At the r²SCAN level, LaRu2SnN (Cmcm, No. 63) shows a net magnetic moment μ of 0.00 μ_B/atom.

According to r2SCAN+rVV10, W6TeBr3Cl7 (R32, No. 155) has a net magnetic moment μ of 0.00 μ_B/atom.

According to r²SCAN, Li2VF6 (C2/m) (remark: the magnetic order is undecided) has a net magnetic moment μ of 0.11 μ_B/atom.

According to r2SCAN+rVV10, LaYO2(CN2) (P2_1/m, No. 11) has a net magnetic moment μ of 0.00 μ_B/atom.

According to r²SCAN, FeRuGe3 (P-4c2, No. 116) has a net magnetic moment μ of 0.00 μ_B/atom.

According to r²SCAN, selenious anhydride (Pmc2_1, No. 26) has a net magnetic moment μ of 0.00 μ_B/atom.

According to r2SCAN+rVV10, Cs3YRu4Si2P2 (Cmcm, No. 63) has a net magnetic moment μ of 0.00 μ_B/atom.

At the r2SCANh level, Ag15Al16Se24S8Br (P1, No. 1) shows a net magnetic moment μ of 0.00 μ_B/atom.

At the r²SCAN level, Ni3Te (Cmcm, No. 63) shows a net magnetic moment μ of 0.00 μ_B/atom.

According to r²SCAN, Fe4Pd4B (I4/mmm) has a net magnetic moment μ of 1.44 μ_B/atom.

At the r2SCAN+rVV10 level, CsRbSiTe3 (C2/m, No. 12) shows a net magnetic moment μ of 0.00 μ_B/atom.

At the r²SCAN level, Zr3Os2Hg2 (P4/mmm, No. 123) shows a net magnetic moment μ of 0.00 μ_B/atom.

At the r2SCAN+rVV10 level, La3RhTe3 (I4_132, No. 214) shows a net magnetic moment μ of 0.00 μ_B/atom.

According to r2SCAN+rVV10, calcite calcium carbonate has a net magnetic moment μ of 0.00 μ_B/atom.

According to r²SCAN, Ti2VSn2C2 (P-3m1, No. 164) has a net magnetic moment μ of 0.00 μ_B/atom.

At the r²SCAN level, NaRuSi (P4/nmm) shows a net magnetic moment μ of 0.00 μ_B/atom.